Calculated properties

Ba2AgGa4Si3 (P-4m2) by r2SCAN meta-GGA => energy of formation -0.31 eV per atom
Ba10Ta10O21N9 (Pmmm) by r2SCAN meta-GGA => energy of formation -2.66 eV per atom
SrNi2RuGa4 (R-3m) by r2SCAN meta-GGA => energy of formation -0.41 eV per atom
BaEuCu2Te2F2 (P4mm) by r2SCAN meta-GGA => energy of formation -2.09 eV per atom
BiNiTe (P2_13) by r2SCAN meta-GGA => energy of formation -0.14 eV per atom
Na5InI6 (C2/m) by r2SCAN+rVV10 => energy of formation -1.29 eV per atom
Sc7HfZr4 (P2/m) by r2SCAN meta-GGA => energy of formation 0.03 eV per atom
MgCo4B4 (P4_2/nmc) by r2SCAN meta-GGA => energy of formation -0.21 eV per atom
Ca4MgAg5 (P4/mmm) by r2SCAN meta-GGA => energy of formation -0.25 eV per atom
Co2WAl (P4/mmm) by r2SCAN meta-GGA => energy of formation -0.20 eV per atom
TaFe2Ru (P4mm) by r2SCAN meta-GGA => energy of formation -0.16 eV per atom
MgMn3O7 (R-3) by r2SCAN+U => energy of formation -2.06 eV per atom
Tl2TcCl6 (Fm-3m) by r2SCAN+rVV10 => energy of formation -1.24 eV per atom
Sc2RhCu (Pmma) by r2SCAN meta-GGA => energy of formation -0.67 eV per atom
CdPu4O12 (C2/m) by r2SCAN meta-GGA => energy of formation -2.58 eV per atom
Y3Co2Si7 (Cmmm) by r2SCAN meta-GGA => energy of formation -0.63 eV per atom
MnP2O7 (P2_1) by r2SCAN+U => energy of formation -2.24 eV per atom
ZrZnIn2 (P4/mmm) by r2SCAN meta-GGA => energy of formation -0.35 eV per atom
LiAgSnCl6 (P-31c) by r2SCAN meta-GGA => energy of formation -1.25 eV per atom
ZrTiPd2Cu2Al2 (P-4m2) by r2SCAN meta-GGA => energy of formation -0.59 eV per atom
Ti4Nb2Al3C3 (C2/c) by r2SCAN meta-GGA => energy of formation -0.74 eV per atom
WMoNi2P4 (P-6m2) by r2SCAN meta-GGA => energy of formation -0.57 eV per atom
wurtz-kesterite Li2ZnGeSe4 by r2SCAN meta-GGA => energy of formation -0.91 eV per atom
Ti4SiN2S (P-6m2) by r2SCAN meta-GGA => energy of formation -1.50 eV per atom
Y3Cu (Immm) by r2SCAN meta-GGA => energy of formation -0.04 eV per atom
Bi3GaTe6 (Cmc21) by r2SCAN+rVV10 => energy of formation -0.19 eV per atom
Ca8As5H (I-4) by r2SCAN+rVV10 => energy of formation -1.28 eV per atom
BaMg2Au (Cmcm) by r2SCAN meta-GGA => energy of formation -0.48 eV per atom
Sc2TiNiIr2Al3 (Amm2) by r2SCAN meta-GGA => energy of formation -0.85 eV per atom
Cu5PuBr12 (C2/m) by r2SCAN+U+rVV10 => energy of formation -0.76 eV per atom
MnInBrCl2 (P2_1/m) by r2SCAN+U+rVV10 => energy of formation -1.21 eV per atom
Mg5Zn24 (I-43m) by r2SCAN meta-GGA => energy of formation -0.06 eV per atom